At the r2SCAN molecular dynamics level, the recoil ejection of Rh from the surface of bare Rh(111) surface (outermost Rh atom (9 Rh–Rh bonds to the surface) given a recoil energy of 7.48 eV along the outward normal, 0.75 nm² cell, 0 K, single trajectory) shows a site-projected magnetic moment of the Rh (atomic spheres) at 15 fs of 1.00 Bohr magnetons, a site-projected magnetic moment of the Rh (atomic spheres) at 30.61 fs of 1.42 Bohr magnetons, a site-projected magnetic moment of the Rh (atomic spheres) at 44.8 fs of 1.62 Bohr magnetons, a site-projected magnetic moment of the Rh (atomic spheres) at 64.11 fs of 1.74 Bohr magnetons, a site-projected magnetic moment of the Rh (atomic spheres) at 83.07 fs of 1.82 Bohr magnetons and a site-projected magnetic moment of the Rh (atomic spheres) at 110.9 fs of 1.91 Bohr magnetons.